First-principles data

rhombohedral TlInTe₂ (R-3m, #166) by r²SCAN → E_f -0.41 eV/atom
TcAlSi (I4mm) by r²SCAN → D_calc 6.34 g/cc, E_compound − E_competing phases 12 meV atom⁻¹, E_coh per atom 5.51 eV/atom
monoclinic Hf₅N₄Se₄ (P2/m, #10) by r2SCAN+rVV10 → calculated VBM–CBM gap 0.60 eV
trigonal ZrTeS (P-3m1, #164) by r2SCAN+rVV10 → cell volume per atom 26.6 Å³ per atom
trigonal HfTiGaC (P-3m1, #164) by r²SCAN → E_f -0.82 eV/atom
tetragonal RhPb₂ (I4/mcm, #140) by isotropic Eliashberg theory in r2SCAN → isotropic Eliashberg Tc (r2SCAN) 1.2 K [observed: superconducting temperature = 2.66 K (C16)]
cubic KICl₂ (Pa-3, #205) by r2SCAN+rVV10 → E_f -1.28 eV/atom
orthorhombic ZnHfS₃ (Cmc2₁, #36) by r2SCAN+rVV10 → net magnetization 0.00 μB per atom
rhombohedral Cs₃AuTe₂ (R-3c, #167) by r2SCAN+rVV10 → cell volume per atom 50.7 Å³ per atom
orthorhombic IrBe₃ (Immm, #71) by r2SCAN, from the Fermi surface → direction-averaged plasma frequency 5.30 eV
ZrNbB2P (P3m1) by r²SCAN → E_f -1.04 eV/atom
orthorhombic KLu₂F₇ (Cmmm, #65) by r2SCAN, of the electrons alone, at long wavelengths → optical anisotropy Δn 0.015, index of refraction 1.458
hexagonal K₃NbO₄ (P6₃mc, #186) by r²SCAN → net magnetization 0.00 μB per atom
monoclinic PbY₂Br₄Cl₄ (C2/m, #12) by r²SCAN → ε_inf 3.40
orthorhombic PbCN₂ (Pnma, #62) by r2SCAN+rVV10 → mh* along the heaviest direction 2.21 m₀, vertical energy spacing from the valence band edge to the next band below 0.54 eV, minimum energy separation to the next conduction band for states near the CBM 0.00 eV, minimum VB1–VB2 splitting over states near the VBM 0.00 eV, lightest in-plane hole effective mass 0.44 m₀, valence-band effective mass ratio of the heaviest to the lightest in-plane direction 3.7
Nb5Se4 (I4/m) by r2SCAN+rVV10, for the best-conducting or the mean polarisation → lowest plasmon energy for the electric field along the most conductive direction or averaged over directions 22.02 eV